Simulation summary

With TASK, we obtain for V_O + 2 H near the a-SiO2/a-InGaZnO4 interface (0.7 Å into the amorphous InGaZnO4 from interface 2) (remark: one site in one model; the passivant doesn't stay bonded at the defect; includes a wider rearrangement of the stack; an unsure charge correction; its depth differs with its charge; the same calculation in HSE06 missed its lab check) an ε(+4/+2) − E_VBM, a-InGaZnO4 of 1.88 eV.